Computed values

[DFT (r2SCAN)] MgV4InN2 (P-6m2): volume = 12.9 Å³/atom
[PET-OMAD-S (machine-learned potential)] Ta2GaSi (R3m, rhombohedral) (remark: doubtful: it relaxed to a cell whose proportions differ from the given one's by over 8%): volume = 17.3 Å³/atom
[BEEF-vdW] BaPdBi2O6 (R3): volume = 17.2 Å³/atom
[PET-OMAD-S (machine-learned potential)] ordered In0.5Ga0.5N (R-3m, rhombohedral), under biaxial strain of +1.6% in the (10-10) plane: volume = 11.2 Å³/atom